Calculated properties

a film of beryllium oxide (0001)A (P6₃mc) on neodymium gallate (110) (Pnma) was studied in r²SCAN+rVV10 with HSE06 band edges (remark: 4f levels left out), where its VBO (film − the substrate) equals -3.56 eV and its CBO (film − the substrate) equals 0.364 eV.
a film of boron nitride (0001) (P6₃/mmc) on lanthanum oxide (0001) (P3̄m1) was studied in r²SCAN+rVV10 with HSE06 band edges, where its VBO (film − the substrate) equals 0.104 eV and its CBO (film − the substrate) equals 0.347 eV.
Within r²SCAN+rVV10 with HSE06 band edges, a film of silicon(100) (Fd3̄m) on zinc oxide (112̄0) (P6₃mc) is found to have a VBO (film − the substrate) of 2.27 eV and a CBO (film − the substrate) of 0.865 eV. Experimentally, the interface of ZnO with Si has a valence band offset of 3.37 eV (Si's edge is the higher, film, B-doped hydrogenated microcrystalline Si on Al-doped ZnO, corrected for band bending, hard X-ray photoelectron spectroscopy).
a film of barium sulfide (100) (Fm3̄m) on Ca₄Sb₂O(001) (I4/mmm) was studied in r²SCAN+rVV10 with HSE06 band edges, where its VBO (film − the substrate) equals -2.29 eV and its CBO (film − the substrate) equals -0.588 eV.
Within r²SCAN+rVV10 with HSE06 band edges, a film of lanthanum oxide (110) (Ia3̄) on calcium monophosphide (101̄0) (P6̄2m) is found to have a VBO (film − the substrate) of -2.74 eV and a CBO (film − the substrate) of 1.14 eV.
Within r²SCAN+rVV10 with HSE06 band edges, a film of magnesium oxide (100) (Fm3̄m) on NaScO₂(101̄4) (R3̄m) is found to have a VBO (film − the substrate) of -0.0308 eV and a CBO (film − the substrate) of 0.875 eV.
Pnma CaSnO3(010) on F-43m BeTe(100), fit 2 was studied in r²SCAN+rVV10 with HSE06 band edges, where its VBO (film − the substrate) equals -3.07 eV and its CBO (film − the substrate) equals -1.25 eV.
Within r²SCAN+rVV10 with HSE06 band edges, a film of xenon(111) (Fm3̄m) on silver thiophosphate (010) (Pmn2₁) is found to have a VBO (film − the substrate) of -1.99 eV and a CBO (film − the substrate) of 2.68 eV.